Simulation summary

| crystal | space group | system | functional | remark | result |
|---|---|---|---|---|---|
| PtAg | Pmmn | Pb substituting for Ag (PbAg), 1 in 16 | HSE12s | - | density of states within about 0.4 eV of the Fermi level 0.343 states/eV per atom |
| perovskite KTaO3 | - | Rh substituting for Ta (RhTa), 1 in 8 | PBEsol+SOC | - | net spin moment of the cell 1.931 μB; largest spin moment on one atom 0.872 μB; largest orbital moment on one atom, in size 0.228 μB |
| Ti2TaAlIr4Co8 | Fmm2 | - | GAM | doubtful: it includes the strain energy of another functional's geometry | energy of mixing from TiTaIr2Co4 and TiAlIr2Co4 in the Pmm2 structure 4.112 meV/atom |
| Y3NiAl3 | P-1 | Co substituting for Ni (CoNi), 1 in 4 | HSE | - | density of states within about 0.4 eV of the Fermi level 0.601 states/eV per atom |
| Sr4CuNi3Ge2Si2 | Fmm2 | - | DFT-LDA | - | density of states within about 0.4 eV of the Fermi level 0.652 states/eV per atom |
| Li3NdBi2(10-10) | P-3m1 | 4.0 Å film | GGA-PBEsol | - | mean distance to the nearest neighbour 2.854 Å; distance between the film's outermost nuclei 3.215 Å; shortest distance between two atoms 2.741 Å |
| InAl2P2As | P63mc | (10-10) surface, 6.9 Å film | PBEsol+D3 | - | ionization energy 4.94 eV |
| Sr2InGaO5 | Ima2 | - | MACE-MPA-0 (machine-learned potential) | - | highest zone-centre vibration of the computed cell 667.1 cm⁻¹ |
| TiNbMnRu | P4mm | vanadium substituting for Mn, 1 in 8 | r²SCAN | - | density of states within about 0.4 eV of the Fermi level 0.435 states/eV per atom |
| Ta3W4 | I4/mmm | neutral vacant Ta site (VTa) (14-fold site), 35-atom cell, Ta-rich | HSE | doubtful: it includes the strain energy of another functional's geometry | defect formation energy 4.79 eV |
| CaLaZn(1 0 0) | I4mm | 3.6 Å film | HSE | doubtful | density of states within about 0.2 eV of the Fermi level 0.985 states/eV per atom |
| cinnabar (HgS) | P3221 | Pb substituting for Hg, 1 in 12 | rVV10 | - | substitution energy -0.52 eV |
| Ba2LaRuO6 | P-1 | Lu substituting for Ba (LuBa), 25% Lu | HSE | not the ground state; doubtful | computed widest gap near the Fermi level 1.312 eV |
| Ca2YCu2 | P4/mbm | Mn substituting for Cu (MnCu), 1 in 12 | vdW-DF-C09 | - | density of states within about 0.4 eV of the Fermi level 0.843 states/eV per atom; spin polarisation near the Fermi level -8.52 %; largest spin moment on one atom 3.821 μB |
| Cu2InSn(0 0 1) | Pmmn | 14.3 Å film | HSE12s | - | work function 3.85 eV |
| Ba3Hf2O7 | I4/mmm | Y substituting for Ba (9-fold site), 1 in 6 | DD-PBE0 | - | computed widest gap near the Fermi level 3.904 eV; computed gap between filled and empty levels 1.210 eV; net spin moment of the cell 1 μB; largest spin moment on one atom 0.228 μB |
| RbCaSb(1 0 0) | P4/nmm | 13.3 Å film | GGA-PBEsol | - | surface energy 0.46 J/m2 |
| Sc3Rh | Pnma | Lu substituting for Sc (12-fold site), 1 in 24 | r2SCAN+rVV10 | - | density of states within about 0.4 eV of the Fermi level 0.912 states/eV per atom |
| CaRu2O6(11-20) | P-31m | 10.4 Å film | SCAN+rVV10 | doubtful: it includes the strain energy of another functional's geometry | surface energy 1.05 J/m2 |
| fcc Ag(3 1 1) | - | 12.2 Å film | GGA-PBEsol | - | density of states within about 0.2 eV of the Fermi level 0.257 states/eV per atom |
| IrAsTe(1 0 0) | Pmn2_1 | 17.7 Å film | revTPSS | doubtful: it includes the strain energy of another functional's geometry | surface energy 1.41 J/m2 |
| NaCl-type CdSe | - | Cr substituting for Cd (CrCd), 1 in 27 | PET-OMat-S (machine-learned potential) | - | substitution energy 0.26 eV |
| CoAu5 | P4/mmm | - | GGA-PBEsol | without LO-TO splitting | top optical phonon 214 cm-1 |
| Ca2SbAt | R-3m | neutral He interstitial, 28-atom cell | HSE | - | computed widest gap near the Fermi level 1.913 eV; computed gap between filled and empty levels 1.913 eV |